We ran HSE06 on r2SCAN+rVV10 geometries on the (Mg_Al + Hf_Al) pair at the 180° (21-30) DW in wz-AlN (IDB* model, kink interval 2½ cells, step mechanism: kink motion, charge: 0, sites: (0.333, 0.667, 0) and (-0.667, -0.333, 0) in nonpolar parent cell coordinates, wall area per defect: 82 Å²) (remark: not checked against measurements) and found that its Ea for domain-wall motion past the defect (overall, easy direction) is 1.147 eV, its maximum cumulative energy rise as the domain wall passes the defect, harder direction is 1.196 eV and its energy barrier for moving the defect-free domain wall over the same wall area is 1.011 eV.

We ran r2SCAN on Zn-doped Σ7 (21-30)[0001] symmetric tilt grain boundary of hcp Ru (A = 0.61 nm² per solute) (remark: not checked against measurements; the host has moments that may be an artifact) and found that its surface binding energy of the solute relative to a substitutional site in bulk Ru, negative for binding, at the most stable site on either fracture surface is -1.80 eV.